* LaIrPtAl5 (Imm2): DFT-r2SCAN computed band gap 0.00 eV
* Y3CTe2 (C2/c): DFT-HSE06 computed band gap 0.00 eV
* BaCu(SeO3)2 (C2/c): DFT-HSE06 computed band gap 4.06 eV
* CsHoSiS4 (P212121): r²SCAN+rVV10 (remark: 4f levels left out) computed band gap 3.28 eV
* ThEuGe₂O₇ (C2): DFT-HSE06 computed band gap 1.58 eV
* Rb₃FrAt₄ (Cmmm): r²SCAN+rVV10 computed band gap 3.44 eV
* lutetium pyrogermanate (P1̄): DFT-r2SCAN computed band gap 4.30 eV
* U₂MnN₃ (Immm): DFT-HSE06 computed band gap 0.00 eV